DFT results

TiMoCo2Si2(100) surface (space group #31), film thickness 7.2 Å
functional: revPBE
remark: doubtful: it includes the strain energy of another functional's geometry
surface energy γ: 2.9 J m-2

Hf3W3C5 (space group #8), neutral C-site vacancy (site 2 of 3), relative to the pure elements, supercell of 33 atoms
functional: r²SCAN
energy of formation: 1.2 eV

wurtzite AlP(10-10) surface (space group #186), film thickness 16.8 Å
functional: PBE
electron affinity: 3.9 eV

ferroelectric orthorhombic ZrO2(100) surface, film thickness 10.5 Å
functional: vdW-DF-cx
electron affinity: 3.6 eV
expt.: ZrO2 (phase not stated): electron affinity 2.5 eV